When GeSiTi (space group Fdd2) is calculated with vdW-DF2 (remark: doubtful: it includes the strain energy of another functional's geometry), the mixing energy relative to TiSi2 and TiGe2 in the Fddd structure is 35.34 meV/atom.